- orthorhombic V2AuS4(1 0 0) surface [Imm2], 6.3 Å film: WC (remark: doubtful: it includes the strain energy of another functional's geometry) surface energy σ 1.16 J/m²
- Sc2Si3 [Fdd2], (100) surface, 9.0 Å film: r2SCAN surface energy σ 1.16 J/m²